Calculations on the Ga(Si)-O(i) associate in 4H-carborundum (4H host, defect with charge 0 and Cs point-group symmetry) with RPBE at r2SCAN's lattice yield an oxygen–carbon bond distance in the defect center of 1.367 angstrom.